Relaxed structures from a DFT study of interstitial Zn at the As core of the 90° Shockley partial in AlAs (F-43m)

They can include metastable forms and reference structures, such as a clean host or a free molecule. Learned potentials proposed many of the starting structures, and made any amorphous part.

The defect in the dipole's cell (Al288As288Zn, charge +2, net moment 2 μB), relaxed in r2SCAN:
577
Lattice="19.6482 -19.728 0.0167 22.0094 19.728 -0.0284 0 0 16.0645" pbc="T T T"
As 20.452 -16.857 0.015
Al 22.741 -16.023 0.013
As 15.684 -13.566 0.021
As 22.638 -13.566 0.008
Al 18.006 -12.74 0.018
As 10.992 -10.289 0.028
As 17.975 -10.275 0.013
Al 20.295 -9.456 0.008
Al 13.323 -9.44 0.008
As 20.328 -6.993 0.007
Al 29.508 -6.294 0.005
Al 8.614 -6.157 0.019
Al 15.71 -6.155 0.004
Al 22.645 -6.171 0.001
As 29.548 -3.801 0
As 8.529 -3.693 0.018
As 15.835 -3.693 -0.001
As 22.762 -3.705 -0.003
As 36.252 -3.738 0.039
Al 3.823 -2.879 0.011
Al 18.195 -2.872 0.003
As 3.495 -0.421 0.037
As 18.528 -0.425 0.002
Al 1.137 0.417 0.003
Al 7.939 0.434 0.036
As 35.483 2.818 0.023
As 21.179 2.875 -0.006
As 14.411 3.019 -0.008
Al 23.507 3.718 -0.01
Al 37.8 3.695 0.004
Al 16.696 3.769 0
As 30.655 6.088 0.03
As 16.758 6.207 0.005
As 23.63 6.172 -0.004
Al 33 6.944 0.015
Al 19.055 7.015 -0.002
Al 25.961 6.986 0
As 26 9.447 0
As 19.07 9.464 0.005
Al 14.468 10.238 0.022
Al 21.371 10.289 -0.003
Al 28.331 10.259 0.011
As 21.329 12.746 -0.004
As 28.303 12.728 -0.003
Al 16.716 13.54 0.013
Al 23.636 13.564 -0.009
As 23.525 16.024 -0.018
Al 18.875 16.85 -0.004
Al 35.886 0.35 0.075
Al 30.663 3.601 0.075
As 14.435 12.681 0.059
Al 31.919 -3.104 0.167
Al 13.97 0.626 0.26
As 32.157 -0.678 0.423
Al 11.644 0.657 1.355
As 12.25 -3.578 1.88
As 10.985 2.971 1.918
As 16.992 -16.851 2.03
Al 19.297 -16.02 2.025
As 19.181 -13.562 2.021
As 26.077 -13.526 1.997
Al 14.484 -12.772 2.031
Al 21.486 -12.739 2.015
As 14.476 -10.285 2.021
As 21.449 -10.281 2.013
As 28.343 -10.261 1.996
Al 16.811 -9.454 2.022
Al 23.752 -9.457 2.011
Al 30.661 -9.507 2.004
Al 9.832 -9.426 2.037
As 30.657 -7.07 2.005
As 16.848 -6.981 2.025
As 23.774 -6.999 2.008
As 9.844 -6.929 2.024
Al 19.185 -6.165 2.017
Al 26.08 -6.201 2.009
Al 12.188 -6.077 1.965
As 5.034 -3.689 2.028
As 19.311 -3.7 2.021
As 26.154 -3.737 2
Al 28.451 -2.966 2.033
Al 21.648 -2.866 2.007
Al 14.694 -2.831 1.995
As 28.769 -0.461 1.977
As 21.965 -0.412 1.993
Al 4.633 0.427 2.045
Al 17.5 0.414 2.049
Al 24.3 0.442 1.959
Al 39.362 0.421 1.987
As 4.241 2.87 2.005
As 17.756 2.87 2.01
As 24.675 2.881 1.99
Al 34.249 3.553 2.044
Al 20.061 3.711 2.009
Al 27.04 3.691 2.001
Al 6.494 3.759 1.963
Al 13.253 3.83 1.969
As 34.16 6.06 2.017
As 20.174 6.168 2.007
As 27.138 6.152 2.004
As 13.306 6.256 2.004
Al 29.495 6.94 2.043
Al 8.717 7.032 1.961
Al 15.618 7.009 2.012
Al 22.484 7.003 2.006
As 15.621 9.448 2.024
As 29.518 9.428 2.019
As 22.522 9.462 2.006
Al 17.916 10.274 2.012
Al 24.839 10.284 2.006
As 17.873 12.725 2.014
As 24.811 12.748 2.003
Al 20.165 13.559 2.006
Al 27.132 13.571 2.005
As 20.05 16.013 1.996
Al 22.336 16.848 1.989
As 22.045 19.305 1.979
Al 32.953 -6.264 2.104
Al 7.356 -2.843 2.054
Al 35.18 -2.839 2.069
As 34.752 -0.454 2.057
As 7.021 -0.381 2.137
As 15.21 -0.425 2.093
As 31.795 2.749 2.121
As 32.94 -3.83 2.222
Al 31.151 0.368 2.385
As 11.653 -0.371 3.681
Al 11.157 -2.788 3.939
Al 35.974 0.403 3.925
Al 9.901 3.827 3.938
As 20.455 -16.854 4.034
Al 22.745 -16.017 4.028
As 15.698 -13.557 4.033
As 22.636 -13.565 4.024
Al 18.017 -12.735 4.028
Al 24.928 -12.737 4.015
As 10.994 -10.291 4.039
As 17.984 -10.274 4.025
As 24.888 -10.288 4.016
Al 20.302 -9.455 4.022
Al 27.188 -9.487 4.007
Al 13.317 -9.415 4.02
As 20.336 -6.994 4.02
As 27.185 -7.049 4.011
As 13.335 -6.92 4.001
Al 29.501 -6.336 4.011
Al 22.649 -6.168 4.017
Al 8.68 -6.055 4.034
Al 15.693 -6.133 4.032
As 29.508 -3.917 3.994
As 36.309 -3.752 4.045
As 15.79 -3.663 4.044
As 22.765 -3.706 4.013
As 8.703 -3.534 4.033
Al 3.801 -2.887 4.027
Al 18.171 -2.857 4.028
Al 25.078 -2.885 4.013
As 3.473 -0.43 4.014
As 25.35 -0.425 3.982
As 38.31 -0.417 4.019
Al 1.146 0.422 4.01
Al 20.876 0.428 4.034
Al 27.629 0.452 3.962
As 28.211 2.847 4.017
As 35.51 2.848 4.042
As 14.312 2.877 3.966
As 21.195 2.877 4.012
As 7.612 3.024 4.001
Al 16.623 3.697 4.008
Al 23.523 3.718 4.005
Al 37.823 3.71 4.01
As 16.722 6.153 4.017
As 23.643 6.177 4.008
As 9.869 6.257 3.964
Al 33.002 6.942 4.022
Al 12.17 7.041 4.006
Al 19.027 6.983 4.013
Al 25.974 7 4.01
As 19.056 9.438 4.015
As 12.159 9.473 4.011
As 26.021 9.469 4.011
Al 14.477 10.231 4.037
Al 21.359 10.273 4.015
Al 28.355 10.298 4.018
As 21.321 12.731 4.013
As 28.358 12.787 4.008
Al 16.738 13.53 4.03
Al 23.626 13.554 4.009
As 23.51 16.013 4.001
Al 18.918 16.854 4.016
As 18.537 -0.412 4.087
Al 14.02 0.419 4.053
Al 30.652 3.596 4.121
As 30.657 6.083 4.069
As 14.461 12.664 4.069
Al 31.733 -3.041 4.211
Al 7.956 0.629 4.179
As 31.234 -0.625 4.729
Al 10.492 0.65 5.546
As 28.911 -0.616 5.745
As 34.909 -0.459 5.938
Al 19.3 -16.017 6.047
As 19.18 -13.559 6.04
As 26.077 -13.521 6.033
Al 14.523 -12.725 6.039
Al 21.487 -12.739 6.035
As 14.494 -10.252 6.027
As 21.449 -10.28 6.032
As 28.345 -10.259 6.015
Al 23.753 -9.457 6.023
Al 30.656 -9.485 6.036
Al 9.832 -9.426 6.044
Al 16.827 -9.443 6.032
As 16.863 -6.979 6.028
As 23.774 -7.003 6.024
As 30.653 -7.049 6.038
As 9.841 -6.93 6.041
Al 19.195 -6.163 6.029
Al 26.082 -6.209 6.021
Al 12.184 -6.08 6.025
As 26.161 -3.756 6.014
As 5.02 -3.709 6.028
As 19.322 -3.703 6.025
As 12.239 -3.581 6.019
Al 28.474 -3.031 5.984
Al 7.338 -2.859 6.024
Al 21.656 -2.867 6.023
Al 35.166 -2.922 6.034
As 21.991 -0.417 6.031
Al 4.526 0.429 6.032
Al 24.305 0.447 6.009
Al 39.41 0.435 6.012
As 4.237 2.88 6.021
As 17.735 2.868 6.02
As 24.668 2.889 6.014
As 10.979 2.993 5.953
Al 20.053 3.703 6.015
Al 27.024 3.71 6.008
Al 6.497 3.765 6.038
Al 13.296 3.752 5.99
As 13.296 6.196 6.002
As 20.169 6.162 6.02
As 27.131 6.168 6.02
As 34.208 6.157 6.033
Al 8.72 7.03 5.982
Al 15.604 6.987 6.026
Al 22.482 6.994 6.016
As 15.616 9.43 6.041
As 29.513 9.447 6.031
As 22.52 9.454 6.021
Al 17.917 10.252 6.025
Al 24.837 10.274 6.019
As 17.885 12.699 6.026
As 24.807 12.737 6.016
Al 20.172 13.552 6.025
Al 27.126 13.556 6.012
As 20.068 16.009 6.022
Al 22.352 16.85 6.018
As 22.093 19.313 6.016
As 16.991 -16.845 6.053
Al 32.96 -6.28 6.088
Al 14.652 -2.801 6.066
As 6.838 -0.424 6.074
Al 17.341 0.426 6.074
As 31.973 2.824 6.144
Al 34.318 3.692 6.05
Al 29.481 6.967 6.05
As 32.936 -3.842 6.152
As 14.941 -0.346 6.184
Al 32.674 0.449 6.411
As 10.204 -0.432 7.735
Al 10.848 -2.829 7.946
As 25.529 -0.414 7.938
Al 27.912 0.427 7.866
Al 35.992 0.39 7.931
Al 22.75 -16.017 8.05
As 22.646 -13.559 8.042
Al 18.013 -12.734 8.049
Al 24.93 -12.701 8.033
As 17.98 -10.269 8.045
As 24.905 -10.252 8.032
Al 20.301 -9.45 8.04
Al 13.325 -9.433 8.039
Al 27.211 -9.447 8.023
As 13.361 -6.953 8.017
As 20.336 -6.987 8.039
As 27.233 -6.994 8.027
Al 15.711 -6.152 8.037
Al 22.654 -6.161 8.032
Al 29.544 -6.209 8.038
As 36.296 -3.788 8.032
As 8.528 -3.691 8.05
As 15.834 -3.691 8.032
As 22.782 -3.697 8.027
As 29.615 -3.74 8.025
Al 18.194 -2.869 8.036
Al 25.101 -2.861 8.01
As 18.529 -0.422 8.037
As 38.305 -0.432 8.012
Al 20.858 0.43 8.02
As 7.64 2.89 8.015
As 21.181 2.878 8.027
As 28.245 2.861 7.982
As 14.409 3.019 8.023
Al 23.513 3.718 8.02
Al 37.82 3.709 8.036
Al 9.877 3.814 7.973
Al 16.695 3.77 8.032
As 9.86 6.242 7.985
As 16.757 6.207 8.035
As 23.631 6.173 8.028
Al 12.172 7.004 8.01
Al 19.054 7.014 8.032
Al 25.962 6.987 8.029
Al 32.999 6.962 8.037
As 12.164 9.436 8.011
As 26 9.449 8.031
As 19.07 9.463 8.038
Al 14.47 10.228 8.049
Al 21.373 10.285 8.032
Al 28.33 10.262 8.04
As 21.334 12.741 8.035
As 28.303 12.731 8.028
Al 16.735 13.495 8.03
Al 23.64 13.561 8.029
As 23.533 16.021 8.026
Al 18.906 16.833 8.026
As 20.462 -16.853 8.056
As 15.689 -13.556 8.053
As 10.993 -10.276 8.058
Al 8.614 -6.156 8.051
Al 3.831 -2.881 8.051
As 3.517 -0.422 8.086
Al 1.17 0.423 8.066
Al 7.938 0.434 8.069
As 35.497 2.829 8.056
Al 30.652 3.63 8.092
As 30.658 6.11 8.056
As 14.443 12.67 8.083
Al 31.942 -3.018 8.214
Al 13.97 0.625 8.291
As 32.509 -0.614 8.701
Al 11.644 0.656 9.386
As 34.775 -0.61 9.818
As 12.25 -3.576 9.912
As 28.819 -0.466 9.924
As 26.077 -13.527 10.03
Al 21.488 -12.735 10.048
As 21.453 -10.276 10.044
As 28.34 -10.266 10.027
Al 30.659 -9.522 10.031
Al 23.757 -9.45 10.04
As 30.651 -7.093 10.025
As 23.785 -6.992 10.037
Al 19.187 -6.163 10.047
Al 26.092 -6.184 10.027
Al 12.189 -6.074 9.998
As 26.187 -3.72 10.016
Al 21.655 -2.861 10.029
Al 28.492 -2.93 10.011
Al 14.694 -2.829 10.028
As 21.994 -0.409 10.016
Al 24.346 0.432 9.953
Al 39.351 0.431 10.032
As 4.245 2.87 10.042
As 17.756 2.872 10.043
As 24.687 2.878 10.015
As 10.984 2.97 9.95
Al 20.062 3.713 10.04
Al 27.054 3.687 10.008
Al 6.497 3.759 9.997
Al 13.252 3.829 10.001
As 34.156 6.077 10.04
As 20.173 6.17 10.042
As 27.141 6.151 10.031
As 13.306 6.254 10.036
Al 8.716 7.029 9.993
Al 15.618 7.004 10.043
Al 22.485 7.002 10.038
As 29.517 9.438 10.049
As 22.522 9.461 10.042
Al 17.917 10.267 10.048
Al 24.84 10.282 10.04
As 24.813 12.746 10.04
Al 20.167 13.552 10.042
Al 27.134 13.568 10.041
As 20.052 16.009 10.039
Al 22.339 16.848 10.03
As 22.033 19.306 10.025
As 16.997 -16.844 10.065
Al 19.305 -16.015 10.062
As 19.182 -13.558 10.054
Al 14.485 -12.766 10.06
As 14.477 -10.281 10.052
Al 16.812 -9.452 10.053
Al 9.833 -9.421 10.069
As 16.851 -6.979 10.056
As 9.845 -6.925 10.057
Al 32.946 -6.318 10.131
As 5.037 -3.691 10.067
As 19.317 -3.698 10.051
Al 35.167 -3.039 10.053
Al 7.359 -2.844 10.09
As 15.21 -0.424 10.126
Al 4.644 0.428 10.091
Al 17.5 0.417 10.081
As 31.771 2.788 10.147
Al 34.218 3.581 10.054
Al 29.491 6.953 10.067
As 15.621 9.442 10.055
As 17.874 12.718 10.054
As 32.909 -3.887 10.242
As 7.029 -0.382 10.175
Al 31.076 0.417 10.376
As 11.652 -0.371 11.712
Al 27.649 0.476 11.842
Al 24.925 -12.739 12.048
As 24.884 -10.291 12.047
Al 27.183 -9.492 12.036
As 27.178 -7.054 12.036
As 20.335 -6.996 12.05
As 13.336 -6.919 12.033
Al 29.498 -6.359 12.027
Al 22.649 -6.168 12.041
As 29.501 -3.942 11.985
As 22.769 -3.705 12.036
Al 25.083 -2.881 12.014
Al 11.158 -2.788 11.973
As 25.376 -0.42 12.004
As 38.138 -0.423 11.977
Al 35.754 0.41 11.981
As 14.312 2.878 11.999
As 21.198 2.876 12.041
As 28.209 2.862 12.049
As 35.463 2.854 12.05
As 7.614 3.022 12.035
Al 16.623 3.698 12.041
Al 23.527 3.715 12.024
Al 37.807 3.696 12.036
Al 9.903 3.825 11.971
As 23.646 6.175 12.039
As 9.868 6.254 11.995
Al 12.17 7.034 12.039
Al 19.026 6.985 12.049
Al 25.976 6.996 12.038
As 12.157 9.464 12.042
As 26.023 9.466 12.043
Al 21.357 10.273 12.05
As 28.36 12.785 12.043
Al 23.624 13.553 12.045
As 23.507 16.012 12.04
Al 18.886 16.852 12.036
As 20.457 -16.854 12.069
Al 22.746 -16.017 12.063
As 15.682 -13.569 12.064
As 22.634 -13.566 12.056
Al 18.007 -12.744 12.061
As 10.994 -10.288 12.07
As 17.979 -10.28 12.057
Al 20.298 -9.459 12.052
Al 13.317 -9.414 12.053
Al 8.682 -6.056 12.069
Al 15.695 -6.132 12.064
As 36.28 -3.757 12.098
As 15.793 -3.662 12.075
As 8.706 -3.536 12.068
Al 3.8 -2.888 12.064
Al 18.174 -2.857 12.057
As 3.465 -0.431 12.051
As 18.544 -0.412 12.115
Al 1.134 0.421 12.052
Al 14.018 0.419 12.085
Al 20.885 0.426 12.051
Al 30.638 3.63 12.148
As 30.65 6.107 12.099
As 16.721 6.154 12.052
Al 32.999 6.948 12.055
As 19.053 9.441 12.056
Al 14.476 10.213 12.07
Al 28.356 10.296 12.053
As 14.457 12.642 12.102
As 21.318 12.731 12.052
Al 16.729 13.516 12.07
Al 31.718 -3.06 12.222
Al 7.963 0.629 12.215
As 31.193 -0.639 12.634
Al 10.499 0.65 13.583
As 28.858 -0.657 13.697
As 28.339 -10.266 14.045
Al 26.065 -6.229 14.042
As 26.119 -3.772 14.039
Al 28.432 -3.11 13.961
Al 21.657 -2.87 14.046
As 34.823 -0.451 14.036
Al 39.29 0.417 14.015
Al 24.295 0.455 14.012
As 24.66 2.891 14.045
As 10.981 2.994 13.987
Al 20.054 3.701 14.044
Al 27.011 3.713 14.032
Al 13.297 3.753 14.024
As 13.296 6.197 14.037
Al 8.718 7.024 14.013
Al 22.483 6.992 14.047
As 24.807 12.735 14.048
Al 27.127 13.554 14.046
Al 22.328 16.856 14.044
As 22.011 19.314 14.021
As 16.969 -16.854 14.075
Al 19.284 -16.028 14.073
As 19.169 -13.568 14.072
As 26.074 -13.524 14.065
Al 14.516 -12.733 14.075
Al 21.477 -12.747 14.066
As 14.49 -10.259 14.059
As 21.439 -10.288 14.063
Al 23.743 -9.468 14.054
Al 30.652 -9.5 14.068
Al 9.834 -9.43 14.08
Al 16.824 -9.448 14.065
As 30.642 -7.062 14.063
As 16.862 -6.983 14.059
As 23.759 -7.013 14.054
As 9.843 -6.934 14.075
Al 32.954 -6.305 14.117
Al 19.194 -6.166 14.058
Al 12.185 -6.081 14.058
As 5.021 -3.71 14.061
As 19.322 -3.706 14.054
As 12.241 -3.582 14.052
Al 7.339 -2.859 14.057
Al 35.123 -2.911 14.092
Al 14.653 -2.8 14.098
As 6.839 -0.425 14.106
As 21.988 -0.419 14.055
Al 4.526 0.427 14.062
Al 17.344 0.425 14.102
As 4.238 2.878 14.053
As 17.735 2.867 14.051
Al 34.291 3.68 14.096
Al 6.498 3.763 14.07
As 34.201 6.147 14.064
As 20.17 6.161 14.052
As 27.13 6.169 14.054
Al 15.604 6.987 14.062
Al 29.482 6.966 14.091
As 15.614 9.43 14.08
As 29.513 9.445 14.068
As 22.52 9.452 14.053
Al 17.911 10.263 14.065
Al 24.838 10.272 14.051
As 17.87 12.715 14.077
Al 20.159 13.562 14.056
As 20.039 16.022 14.051
As 32.908 -3.873 14.161
As 14.942 -0.346 14.215
As 31.942 2.829 14.156
Al 32.541 0.432 14.359
As 10.204 -0.433 15.77
Zn 29.916 -1.103 15.851
As 13.36 -6.958 16.049
Al 10.85 -2.83 15.978
As 25.433 -0.431 15.989
As 38.241 -0.424 16.047
Al 20.854 0.428 16.047
Al 27.711 0.5 16.007
As 7.641 2.891 16.048
As 28.226 2.879 16.024
Al 9.878 3.816 16.006
As 9.86 6.244 16.018
Al 12.171 7.008 16.045
As 12.163 9.442 16.048
Al 24.923 -12.711 16.065
As 24.892 -10.265 16.064
Al 27.197 -9.471 16.055
As 27.195 -7.019 16.059
Al 25.08 -2.892 16.053
